Calculated properties

| Crystal | Symmetry | Case | Method | Remark | Result | measured |
|---|---|---|---|---|---|---|
| GeSb2STe3 | R3m, rhombohedral | gallium replacing germanium, 1-in-4 replacement | r2SCAN+rVV10 | - | energy of substitution -0.20 eV | - |
| NiCuAl2 | P4/mmm | (110) surface, 6.2 Å film | GGA-PBE | - | work function φ 4.63 eV | - |
| Si4C3Ge | P-43m, cubic | gallium replacing silicon, 1-in-32 replacement | DFT-LDA | - | DOS near EF (about ±0.4 eV) 0.138 states/eV per atom | - |
| clausthalite (lead selenide) | - | - | r²SCAN | - | a-axis length 6.181 angstrom; mass density 8.049 g/cm^3; mean nearest-neighbour (NN) spacing 3.091 angstrom; average bond length from Pb to its 6 closest atoms 3.091 angstrom | a = 6.12 Å (cF8), density = 8.15 g/cm³ (cubic) |
| Co3NiFe4 | Im-3m, cubic | - | r2SCAN+rVV10 | - | DOS near EF (about ±0.4 eV) 0.659 states/eV per atom; DOS spin polarization near EF -61.19 %; largest local magnetic moment (spin contribution) 3.086 μB | - |
| ordered MoSe0.25Te1.75 | P3m1, trigonal | iodine replacing tellurium (site 3 of 7), 1-in-21 replacement | DFT-LDA | doubtful: the moment doesn't fit the electron count, so bands are partly filled on this k-mesh | total spin moment ms of the cell 0.520 μB; largest local magnetic moment (spin contribution) 0.127 μB | - |
| TaNbC2 | R-3m | Sc substituting for Ta, 1 in 8 | r²SCAN | - | DOS near EF (about ±0.4 eV) 0.319 states/eV per atom | - |
| Fe3Rh3SiGe2 | P-6, hexagonal | - | rev-vdW-DF2 | doubtful: it includes the strain energy of another functional's geometry | energy relative to the composition-weighted average of FeRhGe and FeRhSi in their P-62m forms 6.750 meV per atom | - |
| Ge4InBiSb2Te10 | Pm | - | AM05 | doubtful: it includes the strain energy of another functional's geometry | formation energy -0.07 eV per atom | - |
| CoFe | Imma, orthorhombic | (001) surface, film thickness 11.9 Å | r²SCAN | - | DOS near EF (about ±0.2 eV) 0.519 states/eV per atom; DOS spin polarization near EF -55.40 %; largest local magnetic moment (spin contribution) 3.083 μB | - |
| NiAs-type chromium antimonide | - | (11-20) surface, film thickness 8.0 Å | DFT-LDA | - | work function φ 4.75 eV | - |
| WSeTe | P63mc, hexagonal | - | rVV10 | - | a-axis length 3.472 angstrom; c lattice constant 13.70 angstrom; mass density 9.066 g/cm^3; mean nearest-neighbour (NN) spacing 2.646 angstrom; mean interlayer distance 6.848 angstrom | - |